DFT results

| crystal | symmetry | system | theory | remark | result |
|---|---|---|---|---|---|
| one Al atom on free-standing monolayer 1H-WS2 with two neighbouring S vacancies in the upper face | - | at the transition state for passing through | r2SCAN+rVV10 | - | height above the mid-plane of the sheet -0.05 Å; net Bader charge of Al 1.89 e; Al magnetic moment (Hirshfeld) 0.03 Bohr magnetons; M_tot 1 Bohr magnetons; shortest Al-S distance 2.24 Å; shortest Al-W distance 2.40 Å |
| wurtzite aluminum nitride | P6₃mc | Ga substituting for Al, charge 0, atom: N with 3 Al at 1.88 to 1.89 Å and 1 Ga at 1.94 Å, 1.9 Å from the defect | HSE06 ΔSCF on r2SCAN geometries | such values missed their lab check | ΔEB(N 1s) relative to the perfect crystal 0.05 eV |
| gas-phase dissociative ionization e⁻ + BMe2F → BMe2 + F⁺ + 2 e⁻ | - | - | ωB97M-V//ωB97X-D3(BJ) | not checked against measurements | thermodynamic threshold energy at 0 K 24.78 eV |
| non-polar orthorhombic (Pbcn) HfO2 with Si on 12.5% of the cation sites, with the dopants filling adjacent cation planes in turn, normal to the polar phase's a axis | - | supercell of Hf₂₈Si₄O₆₄, σij = 0 for all components | r2SCAN+rVV10 | - | volume per cation site 34.64 Å^3 |
| (110) surface of molybdenum with a 2×1 superstructure of oxygen in threefold hollows at half-monolayer coverage | - | surface O atom (bonded to 3 Mo, and to Mo of the adsorbate; 0.1 Å above the adsorbate-free surface's top heavy atom) beside reacted Mo(C6H6)2 (split into C6H6Mo (on Mo and O) and C6H6 (with no bond to the surface)), 0.89 nm⁻² coverage | r2SCAN ΔSCF on r2SCAN+rVV10 geometries | its lab check passed, but had no case like this; other products may be lower | binding energy Eb of the oxygen 1s level with respect to the Fermi energy after calibration to one experimental line 530.72 eV |
| CuAl2 | I4/mcm | C-C pair (interstitial C), θ phase structure, 96-site supercell, 3.21 Å apart, sharing 2 host neighbours, each C beside 5 Al | DFT-r2SCAN | - | V_rel(pair) − ΣV_rel(isolated defects) -0.8 Å^3; max. displacement of a matrix atom 0.54 Å; C Bader charge -2.87 e; minimum C-Al distance 1.96 Å |
| B(NH₂)₂⁺ + NH₂⁻ channel in the electron-impact ion-pair dissociation of gas-phase B(NH₂)₃ | - | - | CCSD(T)//ωB97X-D3(BJ) | not checked against measurements | thermodynamic threshold energy at 0 K 10.44 eV |
| CCCC on the Al/Co-terminated (110) surface of CoAl | - | - | r2SCAN+rVV10//rev-vdW-DF2 | the same calculation in rev-vdW-DF2 missed its lab check; the slab's lower magnetic state isn't used | E_form using CH₄ gas and H₂ gas as references 6.96 eV |